First-principles data

orthorhombic Cs-Rb-Pt compound CsRbPt [Pnma, No. 62] / r2SCAN / crystal density: 6.04 g/cm³ / energy above the lowest-energy combination of other phases: 66 meV atom⁻¹ / E_coh per atom: 2.45 eV atom⁻¹
BaAgSb2 [P4/nmm] / r2SCAN / crystal density: 6.49 g/cm³ / energy above the lowest-energy combination of other phases: 92 meV atom⁻¹ / E_coh per atom: 3.10 eV atom⁻¹ / density of states at the Fermi level: 0.76 per eV per atom
orthorhombic TaInS3I [Cmc2_1, No. 36] / r²SCAN+rVV10 / crystal density: 5.16 g/cm³ / energy above the lowest-energy combination of other phases: 46 meV atom⁻¹ / E_coh per atom: 4.52 eV atom⁻¹ / density of states at the Fermi level: 0.29 per eV per atom
trigonal Cu2S (copper sulfide) [P-3m1, No. 164] / r²SCAN+rVV10 / crystal density: 6.15 g/cm³ / energy above the lowest-energy combination of other phases: 96 meV atom⁻¹ / E_coh per atom: 3.91 eV atom⁻¹ / density of states at the Fermi level: 0.00 per eV per atom; vs lab value: Cu2S (phase not stated): density = 5.79 g/cm³, cohesive energy = 3.55 eV per atom (heats of formation)